Simulation summary

In2Sb4O8BrCl (I4/mmm) by WC → computed energy gap 0.9 eV
Hf2SnS4Te2 (P3m1, #156), (0001) in-plane biaxial strain of -1.6% by HSE06+D3(BJ) → computed energy gap 0.0 eV
C12H10I2ZnN2O4 (P-1, #2) by evGW0@r²SCAN → computed energy gap 4.2 eV
Ag2Si3 (P-3m1, #164), constrained to the Pt2Si3 lattice by HSE → computed energy gap 0.0 eV